{"compound": "bare C54-TiSi2(001)", "system": "reaction Ru(tmm)(CO)3 → Ru(CO)3* + tmm* (Ru(tmm)(CO)3 = tricarbonyl(trimethylenemethane)ruthenium) at a full inhibitor layer of aniline (bound by aniline → C6H6N* + H*; 4.5 per nm²), 1.57 nm² cell, gas at 10 Pa", "method": "transition-state theory on rev-vdW-DF2//r2SCAN+rVV10", "remark": "not checked against measurements; from a constrained structure, not a true saddle; the inhibitors move aside, over an unknown barrier; the slab has a lower form; with estimated vibrations", "Arrhenius activation energy of the surface reaction starting from the adsorbed state at 250 °C [eV]": 3.95, "decadic logarithm of the rate coefficient in s⁻¹ for reaction out of the adsorbed state at 250 °C": -26.6, "lg of the reactive collision probability at the surface at 250 °C": -41.9}